crystal	symmetry	experiment	functional	cell parameter a [Å]	calculated density [g/cc]	mean nearest-neighbour distance [Å]
NaAg3Li4S4	P-43m	-	GGA-PBE	6.050	3.768	2.607
LaFeO3	Pm-3m	LaFeO3 (perovskite, Pnma): density 6.631 g/cm³ (from unit-cell volume)	GGA-PBEsol	3.804	7.321	2.060